Simulation summary

crystal; space group; system; method; energy gap to the conduction band edge at the zone-boundary point k = (0.5, 0, 0.5) [eV]
CuScxGa1−xO2 (x = 0.633); R-3m, No. 166; randomly mixed alloy; HSE06; 3.64